Calculated properties

ZnO in F-43m by PET-OMAD-S+D3(BJ) (machine-learned potential) => energy relative to the wurtzite structure 5.42 meV/atom
zinc-blende CdS by revPBE+D3(BJ) => energy relative to the wurtzite structure 1.78 meV/atom